| crystal | space group | theory | result |
|---|---|---|---|
| Li2SnTe2 | P-3m1 | r2SCAN+rVV10 | lowest zone-center optical phonon frequency 25 cm^-1; top of the phonon spectrum at Γ with the LO–TO correction applied 347 cm^-1 |
| Li7Ba2Pd | R3m | PBEsol | lowest zone-center optical phonon frequency 23 cm^-1; maximum zone-center phonon frequency without the nonanalytic correction 374 cm^-1; vibrational frequency of barium moving in phase with its own copies 49 cm^-1 |
| trigonal intermetallic Li₂BaAu | P-3m1 | r²SCAN | lowest zone-center optical phonon frequency 15 cm^-1; maximum zone-center phonon frequency without the nonanalytic correction 376 cm^-1; vibrational frequency of barium moving in phase with its own copies 50 cm^-1 |
| monoclinic sodium trifluoroberyllate | P2₁/c | r2SCAN+rVV10 | lowest zone-center optical phonon frequency 35 cm^-1; top of the phonon spectrum at Γ with the LO–TO correction applied 1086 cm^-1 |
| orthorhombic Cs₂NaGaSb₂ (cesium sodium gallium antimonide) | Ibam | r2SCAN+rVV10 | lowest zone-center optical phonon frequency 46 cm^-1; top of the phonon spectrum at Γ with the LO–TO correction applied 191 cm^-1 |
| tetragonal KMgP (potassium magnesium phosphide) | P4/nmm | r2SCAN+rVV10 | lowest zone-center optical phonon frequency 110 cm^-1; top of the phonon spectrum at Γ with the LO–TO correction applied 368 cm^-1; mean infrared-active phonon frequency 175 cm^-1 |
| YSI | Pmmn | r2SCAN+D4 | lowest zone-center optical phonon frequency 40 cm^-1; top of the phonon spectrum at Γ with the LO–TO correction applied 354 cm^-1 |
| hexagonal Hf₂Zr₃Ir₃H (hafnium zirconium iridium hydride) | P6₃/mcm | r²SCAN | lowest zone-center optical phonon frequency 37 cm^-1; maximum zone-center phonon frequency without the nonanalytic correction 676 cm^-1 |
| monoclinic ZrSe₂S | P2₁/m | r2SCAN+rVV10 | lowest zone-center optical phonon frequency 44 cm^-1; top of the phonon spectrum at Γ with the LO–TO correction applied 356 cm^-1 |
| monoclinic CsLiHfZrS₅ | Cm | r2SCAN+rVV10 | lowest zone-center optical phonon frequency 30 cm^-1; top of the phonon spectrum at Γ with the LO–TO correction applied 422 cm^-1 |
| Li2Mg5Ge2Te8 | P-3m1 | r2SCAN+rVV10 | lowest zone-center optical phonon frequency 23 cm^-1; top of the phonon spectrum at Γ with the LO–TO correction applied 363 cm^-1; mean infrared-active phonon frequency 43 cm^-1 |
| orthorhombic KPdTlAs₂ (potassium palladium thallium arsenide) | Cmcm | r2SCAN+rVV10 | lowest zone-center optical phonon frequency 27 cm^-1; top of the phonon spectrum at Γ with the LO–TO correction applied 276 cm^-1 |
| NaAs4O6Br | P-31m | r2SCAN+rVV10 | lowest zone-center optical phonon frequency 24 cm^-1; top of the phonon spectrum at Γ with the LO–TO correction applied 781 cm^-1 |
| monoclinic rhodium tribromide | C2/m | r2SCAN+rVV10 | lowest zone-center optical phonon frequency 78 cm^-1; top of the phonon spectrum at Γ with the LO–TO correction applied 259 cm^-1 |
| triclinic Ta(TeO₃)₂Cl | P-1 | r2SCAN+rVV10 | lowest zone-center optical phonon frequency 39 cm^-1; top of the phonon spectrum at Γ with the LO–TO correction applied 997 cm^-1; minimum eigenvalue of the static dielectric tensor 12.09 |
| rhombohedral LaGaSe₂ (lanthanum gallium selenide) | R-3m | r2SCAN+rVV10 | lowest zone-center optical phonon frequency 50 cm^-1; top of the phonon spectrum at Γ with the LO–TO correction applied 192 cm^-1; mean infrared-active phonon frequency 70 cm^-1 |